DFT results

r2SCAN+rVV10 gives perovskite-phase CaTiO<sub>3</sub> with Bi occupying 2 of the Ca sites and Sc occupying 2 of the Ti sites in 8 formula units (one quasirandom arrangement, vanishing stress tensor, sp. gr. P1, pseudocubic directions labeled so that a ≤ b ≤ c) (remark: not checked against measurements; the perovskite cell's tilts and polarity may come from its cation order) an average bond angle at anions shared by neighboring octahedra of 152.4 deg and a maximum absolute deviation of the lattice angles α, β, γ from 90° of 1.0 deg.
r2SCAN+rVV10 gives perovskite CaTiO<sub>3</sub>:(Bi,K) with 1 Bi and 1 K on the Ca sublattice, 8 formula units (lowest-energy ordering among those sampled, stress-free, SG Pmm2, pseudocubic lattice parameters ordered a ≤ b ≤ c) (remark: not checked against measurements; the perovskite cell's tilts and polarity may come from its cation order; functionals give different space groups) an average bond angle at anions shared by neighboring octahedra of 156.5 deg.